unmodified molybdenum (110), ordered monolayer of the amine C10H6F17N (R-NH2 → RNH2*, R = 1H,1H,2H,2H-perfluorodecyl), packing density 3.58 molecules/nm², 1 per supercell
functional: rev-vdW-DF2
remark: not checked against measurements
grafting energy per molecule from the vapour onto the ungrafted surface (favourable when negative): -1.74 eV
reaction energy per unit area relative to the uncoated surface and gas-phase molecules (negative = favorable): -6.2 eV/nm²
bare-substrate work function: 4.86 eV

HfO2(-111) (monoclinic, clean surface), ordered monolayer of the alcohol C10H5F17O (R-OH → RO* + H*, R = 1H,1H,2H,2H-perfluorodecyl, H* on a surface anion), packing density 3.44 molecules/nm², 3 per supercell
functional: r2SCAN+rVV10 on rev-vdW-DF2 geometries
remark: not checked against measurements; protons moved, so the layer isn't quite the equation's product
grafting energy per molecule from the vapour onto the ungrafted surface (favourable when negative): -2.43 eV

pristine anatase TiO2(101), ordered monolayer of the thiol C12H23F3S (R-SH → RS* + H*, R = 12,12,12-trifluorododecyl, H* on a surface anion), packing density 2.58 molecules/nm², 1 per supercell
functional: rev-vdW-DF2
remark: not checked against measurements; protons moved, so the layer isn't quite the equation's product
grafting energy per molecule from the vapour onto the ungrafted surface (favourable when negative): -1.82 eV
reaction energy per unit area relative to the uncoated surface and gas-phase molecules (negative = favorable): -4.7 eV/nm²

unmodified platinum (111), ordered monolayer of the thiol C6H6S (R-SH → RS* + ½ H2, R = phenyl), packing density 3.75 molecules/nm², 1 per supercell
functional: rev-vdW-DF2
remark: not checked against measurements
grafting energy per molecule from the vapour onto the ungrafted surface (favourable when negative): -1.79 eV
reaction energy per unit area relative to the uncoated surface and gas-phase molecules (negative = favorable): -6.7 eV/nm²
bare-substrate work function: 5.98 eV

unfunctionalized Cu2O(111), ordered monolayer of the thiol C11H24S (R-SH → RS* + H*, R = undecyl, H* on a surface anion), packing density 3.23 molecules/nm², 1 per supercell
functional: BEEF-vdW on rev-vdW-DF2 geometries
remark: not checked against measurements; a non-stoichiometric surface may be more stable; includes a rearrangement of the surface
grafting energy per molecule from the vapour onto the ungrafted surface (favourable when negative): -2.29 eV

unmodified tungsten (110), ordered monolayer of the thiol C6H6S (R-SH → RS* + ½ H2, R = phenyl), packing density 4.72 molecules/nm², 2 per supercell
functional: rev-vdW-DF2
remark: not checked against measurements
grafting energy per molecule from the vapour onto the ungrafted surface (favourable when negative): -2.70 eV
reaction energy per unit area relative to the uncoated surface and gas-phase molecules (negative = favorable): -12.7 eV/nm²
bare-substrate work function: 5.09 eV

(0001)-oriented alpha-quartz SiO2 substrate with 9.7 geminal surface hydroxyls per nm², ordered monolayer of the silanetriol C4H12O3Si (O-H* + R-Si(OH)3 → O-Si(OH)2R* + H2O, R = butyl), packing density 3.25 molecules/nm², 2 per supercell
functional: optB88-vdW on rev-vdW-DF2 geometries
remark: not checked against measurements; the silanes aren't cross-linked; includes a rearrangement of the surface
grafting energy per molecule from the vapour onto the ungrafted surface (favourable when negative): -0.90 eV

hydroxylated α-Al2O3(0001), with 15.3 bridging OH per nm², ordered monolayer of the silanetriol C6H8O3Si (O-H* + R-Si(OH)3 → O-Si(OH)2R* + H2O, R = phenyl), 3.41 molecules per nm², 2 per cell
functional: r2SCAN+rVV10 on rev-vdW-DF2 geometries
remark: not checked against measurements; the silanes aren't cross-linked
grafting energy per molecule from the vapour onto the ungrafted surface (favourable when negative): -0.53 eV

unmodified cobalt (0001), ordered monolayer of the amine C6H7N (R-NH2 → RNH2*, R = phenyl), packing density 3.17 molecules/nm², 1 per supercell
functional: BEEF-vdW on rev-vdW-DF2 geometries
remark: not checked against measurements
grafting energy per molecule from the vapour onto the ungrafted surface (favourable when negative): -0.66 eV
bare-substrate work function: 5.14 eV

unmodified silver (111), ordered monolayer of the thiol C2H6S (R-SH → RS* + ½ H2, R = ethyl), packing density 4.63 molecules/nm², 1 per supercell
functional: rev-vdW-DF2
remark: not checked against measurements; without the metal adatoms that real thiolates bind
grafting energy per molecule from the vapour onto the ungrafted surface (favourable when negative): -0.82 eV
reaction energy per unit area relative to the uncoated surface and gas-phase molecules (negative = favorable): -3.8 eV/nm²

unmodified tantalum (110), ordered monolayer of the thiol C2H6S (R-SH → RS* + ½ H2, R = ethyl), packing density 5.21 molecules/nm², 2 per supercell
functional: r2SCAN+rVV10 on rev-vdW-DF2 geometries
remark: not checked against measurements
grafting energy per molecule from the vapour onto the ungrafted surface (favourable when negative): -3.02 eV
bare-substrate work function: 5.02 eV

unmodified gold (111), ordered monolayer of the phosphonic acid C6H7O3P (R-PO(OH)2 → RPO3H* + ½ H2, R = phenyl), packing density 4.58 molecules/nm², 2 per supercell
functional: r2SCAN+rVV10 on rev-vdW-DF2 geometries
remark: not checked against measurements; without the herringbone reconstruction
grafting energy per molecule from the vapour onto the ungrafted surface (favourable when negative): -1.06 eV
bare-substrate work function: 5.29 eV

unmodified ruthenium (0001), ordered monolayer of the sulfonic acid C18H38O3S (R-SO3H → RSO3* + ½ H2, R = octadecyl), packing density 3.17 molecules/nm², 1 per supercell
functional: BEEF-vdW on rev-vdW-DF2 geometries
remark: not checked against measurements
grafting energy per molecule from the vapour onto the ungrafted surface (favourable when negative): -2.34 eV
bare-substrate work function: 5.23 eV

WO3(001) (monoclinic, clean surface), ordered monolayer of the alcohol C12H26O (R-OH → RO* + H*, R = dodecyl, H* on a surface anion), packing density 1.84 molecules/nm², 1 per supercell
functional: rev-vdW-DF2
remark: not checked against measurements; protons moved, so the layer isn't quite the equation's product
grafting energy per molecule from the vapour onto the ungrafted surface (favourable when negative): -1.97 eV
reaction energy per unit area relative to the uncoated surface and gas-phase molecules (negative = favorable): -3.6 eV/nm²

ZrO2(-111) (monoclinic, clean surface), ordered monolayer of the thiol C18H38S (R-SH → RS* + H*, R = octadecyl, H* on a surface anion), packing density 2.25 molecules/nm², 1 per supercell
functional: r2SCAN+rVV10 on rev-vdW-DF2 geometries
remark: not checked against measurements
grafting energy per molecule from the vapour onto the ungrafted surface (favourable when negative): -3.08 eV

bare Ir(111), ordered monolayer of the phosphonic acid C8H19O3P (R-PO(OH)2 → RPO3H* + ½ H2, R = octyl), 4.49 molecules per nm², 2 per cell
functional: optB88-vdW on rev-vdW-DF2 geometries
remark: not checked against measurements; a thicker slab probably binds a little more strongly
grafting energy per molecule from the vapour onto the ungrafted surface (favourable when negative): -2.19 eV

Ge(100)-(2×1):H with one H per dimer Ge, ordered monolayer of the alkyne C12H5F17 (Ge-H* + R-C≡CH → Ge-CH=CHR*, R = 1H,1H,2H,2H-perfluorodecyl), packing density 3.13 molecules/nm², 2 per supercell
functional: rev-vdW-DF2
remark: not checked against measurements
grafting energy per molecule from the vapour onto the ungrafted surface (favourable when negative): -2.52 eV
reaction energy per unit area relative to the uncoated surface and gas-phase molecules (negative = favorable): -7.9 eV/nm²

unfunctionalized TiN(100), ordered monolayer of the carboxylic acid C9H18O2 (R-COOH → RCOO* + ½ H2, R = octyl), packing density 3.2 molecules/nm², 2 per supercell
functional: optB88-vdW on rev-vdW-DF2 geometries
remark: not checked against measurements
grafting energy per molecule from the vapour onto the ungrafted surface (favourable when negative): -3.16 eV

unmodified copper (100), ordered monolayer of the carboxylic acid C5H10O2 (R-COOH → RCOO* + ½ H2, R = butyl), packing density 5.26 molecules/nm², 2 per supercell
functional: r2SCAN+rVV10 on rev-vdW-DF2 geometries
remark: not checked against measurements
grafting energy per molecule from the vapour onto the ungrafted surface (favourable when negative): -1.47 eV
bare-substrate work function: 4.67 eV

H-terminated Si(111) (one H per surface Si atom), ordered monolayer of the alkene C4H8 (Si-H* + R-CH=CH2 → Si-CH2CH2R*, R = ethyl), packing density 3.13 molecules/nm², 2 per supercell
functional: rev-vdW-DF2
remark: not checked against measurements
grafting energy per molecule from the vapour onto the ungrafted surface (favourable when negative): -1.51 eV
reaction energy per unit area relative to the uncoated surface and gas-phase molecules (negative = favorable): -4.7 eV/nm²